DFT results

r2SCAN ΔSCF on r2SCAN+rVV10 geometries gives a surface Ir atom (bonded to 9 Ir, and to Co of the adsorbate; 1.2 Å below the adsorbate-free surface's top heavy atom; one of 2 alike) beside reacted dicobalt hexacarbonyl tert-butylacetylene (split into C10H10Co2O4 (on Ir), CO (on Ir and O) and CO2 (with O from the slab, with no bond to the surface)) on (2×2)-O_fcc/Ir(111) at θ_O = 0.25 (surface coverage 0.98 nm⁻²) (remark: its lab check passed, but had no case like this; other products may be lower) an E_B(Ir 4f7/2) (E_F = 0, calibrated to one experimental line) of 60.34 eV, an Ir 4f7/2 CLS relative to the substrate component of -0.47 eV, an initial-state term of ΔE_B(Ir 4f7/2) relative to the substrate line of -0.47 eV and an Ir 4f7/2 final-state shift vs. the substrate line of 0.00 eV.